PBE predicts that RuCoSn2 [#4] (+1% biaxial (010) strain at constant perpendicular cell length) has a mean distance to the nearest neighbour of 2.653 Å, a shortest distance from Ru to its first shell of neighbours of 2.666 Å and a longest distance from Ru to its first shell of neighbours of 3.227 Å.